DFT results

Compound & Space group & Functional & Calculated band gap [eV] \\
\hline
RbHgIrF$_{6}$ & P312 & HSE06 & 2.20 \\
Gd$_{2}$CF$_{2}$ & P-3m1 & HSE06 & 1.85 \\
C$_{3}$H$_{4}$N$_{2}$OS & P2$_{1}$/c & HSE06 & 4.85 \\
Y$_{4}$PtTe$_{2}$S & P2/m & HSE06 & 0.00 \\
ScSnF5 & C2/c & HSE06 & 4.81 \\
CoSn$_{2}$ & C2/m & r²SCAN & 0.00 \\
FrNiP3O9 & R32 & HSE06 & 6.21 \\
VCr2Ga & Ama2 & HSE06 & 0.00 \\